{"compound": "clean Si(001)-2×1", "system": "band of the rock of GeH3 bonded to Ge (2 modes per cell) at the reacting site after the step GeH4(g) → GeH3* + H* (at neighbouring atoms of two dimers in one row (bare Ge and bare Ge)), 2.4 nm² cell", "method": "rev-vdW-DF2", "remark": "the product may have lower forms", "mean harmonic wavenumber weighted by IR intensity [cm-1]": 441}
{"compound": "RhI3 on Al/Rh-terminated RhAl(110)", "method": "rev-vdW-DF2", "remark": "this method missed its lab check; some starts fell apart, so it may be short-lived", "E_ads (negative if bound) [eV]": -6.22, "formation energy (reference species: Rh(s), HI(g), H2(g)) [eV]": -5.13}
{"compound": "intermetallic PdAl(210) surface", "space_group": "P213, no. 198", "system": "outer planes as cut: Pd/Al/Al/Pd at depths of 0.0/0.1/0.2/0.3 Å", "method": "optB88-vdW//rev-vdW-DF2", "remark": "not checked against measurements", "work function φ [eV]": 4.56}
{"compound": "gaseous Ru(CO)2(N2)", "system": "name: dicarbonyl(dinitrogen)ruthenium", "method": "ωB97M-V without VV10//ωB97X-D3(BJ)", "remark": "not checked against measurements", "mean static electronic polarisability [Å^3]": 13.4}
{"compound": "sinoite (Si2N2O)", "system": "oxygen divacancy, most stable geometry for each charge state", "method": "r2SCAN meta-GGA", "remark": "not checked against measurements", "relaxation volume of the defect with charge 0 [Å^3]": -18.0, "slope of the defect formation energy versus biaxial strain in the (001) plane (tensile positive) for charge state 0 [meV/%]": 427, "strain derivative of the defect formation energy under uniaxial tension along [100], charge state 0 [meV/%]": 317}
{"compound": "amorphous In-Zn oxide (In:Zn = 5:1)", "system": "O vacancy holding one H (charge 0; as H on metal; the missing O was bonded to 3 In and 1 Zn; nearest metals Zn at 2.1 Å, In at 2.1 Å, In at 2.2 Å, In at 2.4 Å and In at 3.4 Å)", "method": "LAK on r²SCAN geometries", "remark": "not checked against measurements; a learned potential made the glass; it may ionize in a larger cell; this form is never the stable one in HSE06", "root-mean-square width of the entire electron spin resonance spectrum arising from indium, gallium and hydrogen hyperfine interactions [mT]": 447.1, "standard deviation of the full EPR spectrum due to In, Ga and H hyperfine splittings excluding the largest-contributing nucleus [mT]": 10.7, "effective fraction of the ~170-atom cell over which the spin is delocalised (participation ratio)": 0.035}
{"compound": "clean TiO2 anatase (101)", "system": "ordered monolayer of the sulfonic acid C4H10O3S (R-SO3H → RSO3* + H*, R = butyl, H* on a surface anion), coverage 5.17 molecules nm⁻², 2 per surface cell", "method": "r²SCAN+rVV10 on rev-vdW-DF2 geometries", "remark": "this kind of calculation missed its lab check; such changes were mostly too negative", "vacuum level shift ΔE_vac on coating, excluding band bending [eV]": -0.82}
{"compound": "amorphous Si3N4 with 4.3×10¹⁴ cm⁻² NH2 and 4.3×10¹⁴ cm⁻² NH", "system": "MoCl5 adsorbed on a full inhibitor layer of dichlorodimethylsilane (bound by SiMe2Cl2 + H* → SiC2H6Cl* + HCl; 2.6 per nm²), less one molecule per cell,, 1.16 nm² slab cell, gas phase at 10 Pa", "method": "transition-state theory on rev-vdW-DF2//r²SCAN+rVV10", "remark": "not checked against measurements; one patch of a glass that a learned potential made; the slab has a lower form; with estimated vibrations", "log₁₀ of the equilibrium fractional surface coverage of the undissociated molecule at 400 °C, reactions excluded": -7.2}
{"compound": "gas-phase reaction Al(iPr-amd)(C2H5)2 → Al(CH3CH(CH3)NC(CH3)NCHCH3)(C2H5)2 + CH3", "system": "iPr-amd: N,N'-diisopropylacetamidinate", "method": "a collision-limit estimate on ωB97M-V//PBE0-D3(BJ) with Lindemann falloff", "remark": "not checked against measurements", "log10(k_max / s⁻¹) at 300 °C in 100 Pa N2, with k_max an upper bound on the rate constant": -9.9}
{"compound": "wurtzite-type ZnO with sodium substituted on 4.17% and boron on 4.17% of the cation sites", "system": "unstressed, disorder represented by a single Zn44Na2B2O48 quasirandom cell", "method": "r²SCAN+rVV10", "mean Bader charge on Zn atoms [e]": 1.29, "mean Bader charge on Na atoms [e]": 0.85, "mean Bader charge on B atoms [e]": 2.41, "mean Bader charge on O atoms [e]": -1.32}
{"compound": "W (110), bare", "system": "reaction AlMe3 → C3H8Al* + H* (by C-H scission; AlMe3 = trimethylaluminium) at a full inhibitor layer of (dimethylamino)trimethylsilane (bound by SiMe3(NMe2) → SiC5H14N* + ½ H2; 2.0 per nm²), 1.48 nm² supercell", "method": "optB88-vdW//r²SCAN+rVV10", "remark": "not checked against measurements; other bonds change too; the top may be a constrained point on the way into the layer", "apparent barrier (transition state vs. separated reactants) [eV]": -0.34, "transition-state energy difference between the inhibited and uninhibited surfaces (inhibited − uninhibited, each at its best site) [eV]": 0.87}
{"compound": "zincblende BP", "system": "molybdenum-for-boron substitution, N_defect = 1e20 cm^-3, charge state -1, free-carrier scattering omitted", "method": "r²SCAN + T-matrix and Boltzmann transport", "remark": "this method missed its lab check on dopants that give free carriers", "mean phonon-defect scattering rate at 1.5 THz (force-constant perturbation only) [ns⁻¹]": 0.076, "mean phonon-defect scattering rate at 2 THz (force-constant perturbation only) [ns⁻¹]": 0.24, "mean phonon-defect scattering rate at 3 THz (force-constant perturbation only) [ns⁻¹]": 1.3, "mean phonon-defect scattering rate at 4 THz (force-constant perturbation only) [ns⁻¹]": 4.4, "mean phonon-defect scattering rate at 6 THz (force-constant perturbation only) [ns⁻¹]": 94, "mean phonon-defect scattering rate at 8 THz (force-constant perturbation only) [ns⁻¹]": 170}
{"compound": "Te segregated at the Σ9 (221)[1-10] symmetric tilt grain boundary in fcc Cu", "system": "replacing Cu at the most compressed boundary site, coverage of one solute atom per 0.77 nm²", "method": "r2SCAN meta-GGA", "remark": "this method missed its lab check", "ΔE_seg (bulk Cu substitutional reference, negative = exothermic segregation) [eV]": 0.14}
{"compound": "Al(CH3)2Cl(ads) → Al(CH3)2(ads) + Cl(ads) on the Ni(111) surface", "method": "harmonic transition-state theory on optB88-vdW//rev-vdW-DF2", "remark": "the same calculation in rev-vdW-DF2 missed its lab check on barriers; a bond is so stretched that an adsorbate may be little more than its pieces; a pose with a barely broken bond is lower; the path may not begin at the reactant's pose; it probably has a faster way to split", "log10 of the rate constant of the forward reaction in s⁻¹ at 200 °C": 12.2, "log10 of the rate constant of the forward reaction in s⁻¹ at 300 °C": 12.2, "log10 of the rate constant of the forward reaction in s⁻¹ at 400 °C": 12.2}
{"compound": "amorphous InGaZnO4 (cooled at 3 K/ps)", "system": "O atom (bonded to 1 In, 1 Ga and 1 Zn; to 2 In, 1 Ga and 1 Zn without the defect; 3.13 Å from the defect) at an O vacancy (charge +2; the missing O was bonded to 1 Ga and 2 Zn; nearest metals Ga at 2.0 Å, Zn at 2.1 Å, Zn at 2.7 Å, Ga at 3.1 Å and Ga at 3.1 Å)", "method": "r2SCAN meta-GGA", "remark": "such values missed their lab check; a learned potential made the glass; the structure isn't a minimum in HSE06; includes a lasting rearrangement of the glass", "nuclear quadrupole coupling constant C_Q of ¹⁷O [MHz]": -4.06, "quadrupole asymmetry parameter η": 0.79}
{"compound": "amorphous indium gallium zinc oxide with an atomic ratio of In:Ga:Zn = 2:1:1", "system": "O atom (bonded to 2 In and 2 Zn; 2.94 Å from the defect) at an O vacancy holding one H (charge +1; as H on metal; the missing O was bonded to 2 In and 2 Zn; nearest metals Zn at 2.0 Å, In at 2.2 Å, In at 2.2 Å, Zn at 2.5 Å and Zn at 3.5 Å)", "method": "HSE06 on r²SCAN geometries", "remark": "such values missed their lab check; a learned potential made the glass", "nuclear quadrupole coupling constant C_Q of ¹⁷O [MHz]": -2.11}
{"compound": "*Mo(PF3)3 → *Mo(PF3)2 + *PF3 on the Si-terminated (112) facet of tetragonal-phase MoSi2", "method": "harmonic transition-state theory on RPBE//rev-vdW-DF2", "log10 of the rate constant of the forward reaction in s⁻¹ at 200 °C": 6.1, "log10 of the rate constant of the forward reaction in s⁻¹ at 300 °C": 7.5, "log10 of the rate constant of the forward reaction in s⁻¹ at 400 °C": 8.5, "lg(k_rev/s⁻¹) at 300 °C, site-normalised, unit coverages": 8.0}
{"compound": "the gas-phase oxygen transfer MoO2Cl2 + CO → MoOCl2 + CO2", "method": "ωB97X-D3(BJ)", "entropy of activation at 298 K with respect to the free reactants (singlet channel, 1 bar standard state) [J/(mol K)]": -149.2, "zero-point energy correction to the activation enthalpy from separated reactants (singlet pathway) [kJ mol⁻¹]": 5.5}
{"compound": "Mo (110), bare", "system": "reaction MoO2Cl2 → MoO2Cl2* (between the inhibitors) at a full inhibitor layer of ethanethiol (bound by EtSH → C2H5S* + ½ H2; 5.9 per nm²), 1.54 nm² supercell", "method": "r²SCAN+rVV10", "remark": "not checked against measurements; the inhibitors move aside, over an unknown barrier", "ΔE_rxn (separated reactants → adsorbed products) [eV]": -3.02}
{"compound": "the gas-phase dissociative electron attachment e⁻ + NiCl2(AsH3) → NiCl2⁻ + AsH3", "method": "CCSD(T)//ωB97X-D3(BJ)", "remark": "not checked against measurements", "0 K thermochemical limit for the reaction [eV]": -2.41}
{"compound": "slab model of the orthorhombic Pca21 ZrO2 (101) surface (free-standing, 4 cation layers)", "system": "polar axis ∥ c, H2O adsorbed on both sides (3 per side per 37 Å² cell), the positive side losing 1 H⁺ per cell to the negative side", "method": "one-shot HSE06 on r²SCAN+rVV10 orbitals and geometries", "remark": "not checked against measurements", "specific surface energy (mean of both faces, relative to the crystal and free H2O at 0 K) [J m-2]": -0.04, "energy with respect to the bulk monoclinic (P21/c) phase and isolated H2O at 0 K [meV per cation]": 42.4, "total energy of the corresponding bulk phase relative to the bulk m-phase (P21/c) [meV per cation]": 62.4, "ΔE_ads per cell for H2O on the clean film (negative for exothermic adsorption) [eV]": -7.661}
{"compound": "the gas-phase dissociative electron attachment e⁻ + GeO(OH)2 → GeO(OH)⁻ + OH", "method": "r²SCAN-D4//ωB97X-D3(BJ)", "remark": "not checked against measurements", "0 K thermochemical limit for the reaction [eV]": 0.92}
{"compound": "orthorhombic Pca2_1 Hf0.5Zr0.5O2 with La and Ce on 12.5% and 6.25% of the cation sites and compensating V_O on 3.12% of the O sites", "system": "no applied stress, random alloy modelled by one Hf13Zr13La4Ce2O62 SQS, single-domain, axis convention: 1 the longest axis, 3 parallel to P on the fluorite-referenced branch", "method": "DFT-LDA", "remark": "not checked against measurements; the polar phase is strongly distorted", "stiffness tensor element c44 [GPa]": 76, "stiffness tensor element c55 [GPa]": 69, "stiffness tensor element c66 [GPa]": 87}
{"compound": "gas-phase protolysis Mo(CH2CHCH2)Cp(CO)2 + HCOOH → Mo(HCOO)Cp(CO)2 + CH3CHCH2", "method": "transition-state theory with Eckart tunneling on PBE0-D3(BJ)//ωB97X-D3(BJ)", "remark": "the same calculation in ωB97M-V missed its lab check on rates; a lower saddle may exist", "log₁₀ of the rate coefficient in cm³ molecule⁻¹ s⁻¹ at 100 °C in the high-pressure limit": -30.8, "log₁₀ of the rate coefficient in cm³ molecule⁻¹ s⁻¹ at 200 °C in the high-pressure limit": -27.3, "log₁₀ of the rate coefficient in cm³ molecule⁻¹ s⁻¹ at 300 °C in the high-pressure limit": -25.0, "log₁₀ of the rate coefficient in cm³ molecule⁻¹ s⁻¹ at 400 °C in the high-pressure limit": -23.4}
{"compound": "C adatom on freestanding monolayer 1T-PtSe2", "method": "rev-vdW-DF2", "preferred charge state when the Fermi level lies at the middle of the band gap [e]": 0.00}
{"compound": "amorphous In2O3 (a-In2O3)", "system": "O atom (bonded to 4 In; 3.13 Å from the defect) at an O vacancy holding two H (charge +2; as one H on metal and a hydroxyl; the missing O was bonded to 4 In; nearest metals In at 1.9 Å, In at 2.2 Å, In at 2.3 Å, In at 2.5 Å and In at 3.7 Å)", "method": "r2SCAN meta-GGA", "remark": "not checked against measurements; a learned potential made the glass; without the cell's charged background, about 0.2 eV higher per unit of positive charge; with the core hole its sign may differ", "ΔEB(O 1s, initial state) with respect to the pristine-film O average [eV]": 0.34, "defect-induced initial-state shift in the O 1s binding energy of the same atom [eV]": 0.31}
{"compound": "gaseous MoCp(CO)2", "system": "name: dicarbonyl(cyclopentadienyl)molybdenum", "method": "PBE0-D3(BJ)//ωB97X-D3(BJ)", "remark": "a ground state's spin is unsure", "adiabatic IP [eV]": 6.92}
{"compound": "transfer of one chlorine atom from adsorbed Mo(NH3)Cl2 to the Mo/N-terminated β-Mo2N(001) surface to leave adsorbed Mo(NH3)Cl", "method": "RPBE//rev-vdW-DF2", "remark": "this method puts whole depositions too far uphill", "ΔrE for separately adsorbed species [eV]": 0.47}
{"compound": "bilayer of WSSe (S-W-Se from the bottom) on WSSe (Se-W-S from the bottom) sliding from AbA BcB to AbA CaC stacking", "system": "bottom-up stacking notation, uppercase anions", "method": "rev-vdW-DF2", "remark": "not checked against measurements", "lattice constant (fixed at the monolayer value) [Å]": 3.234, "change in the electrostatic potential step (top vacuum minus bottom vacuum) [mV]": 145.8, "2D switchable OOP polarization (half the absolute change in dipole moment per area) [pC/m]": 0.645, "2D elastic coefficient C11 for an individual layer [N/m]": 137.3, "2D elastic coefficient C12 for an individual layer [N/m]": 26.4}
{"compound": "HF on clean Ta(110)", "system": "coverage 0.81 × 10¹⁴ cm⁻², molecular state", "method": "vdW-DF2", "remark": "the same calculation in r2SCAN+rVV10 missed its lab check; at best metastable, as a reacted form is lower in r2SCAN+rVV10", "adsorption energy E_ads (negative = exothermic) [eV]": -0.21}
{"compound": "amorphous ternary oxide containing indium and gallium in a mole ratio of 1 to 1", "system": "O atom (bonded to 2 In and 2 Ga; 3.70 Å from the defect) at interstitial H (charge -1; as H on metal; nearest metals Ga at 1.8 Å, In at 2.0 Å, In at 2.7 Å, In at 3.1 Å and In at 3.4 Å)", "method": "r2SCAN meta-GGA", "remark": "not checked against measurements; a learned potential made the glass; usually not the lowest form at this charge; includes a lasting rearrangement of the glass; without the cell's charged background, about 0.2 eV higher per unit of positive charge; with the core hole its sign may differ", "ΔEB(O 1s, initial state) with respect to the pristine-film O average [eV]": 0.03, "defect-induced initial-state shift in the O 1s binding energy of the same atom [eV]": -0.07}
{"compound": "gas-phase reaction [Sc(NCO)3]2 → 2 Sc(NCO)3", "method": "a collision-limit estimate on ωB97M(2)//PBE0-D3(BJ)", "remark": "not checked against measurements", "log₁₀ of the upper-bound high-pressure-limit rate coefficient in s⁻¹ at 200 °C": -6.5, "log₁₀ of the upper-bound high-pressure-limit rate coefficient in s⁻¹ at 300 °C": -1.9, "log₁₀ of the upper-bound high-pressure-limit rate coefficient in s⁻¹ at 400 °C": 1.3}